DFT results

compound & space group & theory & result \\
\hline
CrAl$_{2}$ & Cmcm & HSE & computed band gap E$_{g}$ 0.00 eV \\
orthorhombic HoMnO$_{3}$ & - & r2SCAN+U shifted to the HSE06 gap & real part of the refractive index for E ∥ a at 589 nm 2.38; refractive index n along [010] at λ = 589 nm 2.26; n (E ∥ c, λ = 589 nm) 2.48 \\
Zr$_{6}$TiRh$_{5}$ & Immm & r²SCAN & mean atomic volume 18.0 Å³/atom \\
YNi$_{2}$Sb & P6$_{3}$/mmc & r²SCAN & net spin moment 0.09 Bohr magnetons per atom \\
BaGe$_{2}$ & P$\bar{3}$m1 & r²SCAN & shortest Ge–Ge distance 2.62 Å; Ba–Ge nearest-neighbor distance 3.31 Å \\
Sr2La4Bi3N2 & I4/mmm & r2SCAN+rVV10 & incompressibility 56 GPa \\
FrAcO2 & P63/mmc & r2SCAN shifted to the HSE06 gap & energy at which direct absorption first reaches 1 per micrometre 4.25 eV; computed offset of the absorption onset above the band gap 0.55 eV; energy at which direct absorption first reaches 10 per micrometre 4.84 eV; absorption coefficient at 589 nm from direct transitions 0.00 per μm; maximum theoretical PV efficiency for a 0.5-micrometer-thick absorber (direct absorption only) 0.0 % \\
LaNi$_{2}$Ga$_{2}$ & P4/nmm & r²SCAN & abs. cross section per particle volume (small sphere in water, 400–700 nm) 21 μm²/μm³; abs. cross section per particle volume (small sphere in water, 700–1350 nm) 5.6 μm²/μm³ \\